Calculated properties

Calculations on V6PtAl in Pm-3 with AM05 yield a volume of 13 Å³/atom.
Calculations on CdGa4Bi4Te in #160 with SOGGA yield a volume of 32 Å³/atom.
With rVV10, we obtain for BiSeCl in #156 a lowest optical phonon at the zone centre (negative if imaginary) of 94.14 cm⁻¹.
Calculations on Ta2Nb2VN5 in P-6m2 with HISS yield a density of states within about 0.2 eV of the Fermi level of 0.027 states/eV per atom.